Calculated properties

Mn at the symmetric tilt GB in hcp Ru with boundary plane (10-13) and tilt axis [1-210], boundary loaded with 1.5 solute atoms per nm² by r2SCAN meta-GGA (remark: this method missed its lab check) -> E_seg at the most stable site (reference: most stable site in bulk Ru, negative = bound) -0.32 eV